Computed values

DFT-r2SCAN gives an N dangling bond (backed by two Si) near the interface of Si3N4 on Si(001) (0.0 Å into the Si from interface 2, total charge +1, reaction: among the atoms of N-H + H in a bond of the channel, a step that breaks Si-H and Si-H and forms Si-Si and N-H) (remark: one path at one site in one model; the same calculation in HSE06 missed its lab check) an energy of the final state with respect to the bare neutral dangling bond, a free H2 molecule and a hole at the silicon valence band maximum of -3.17 eV.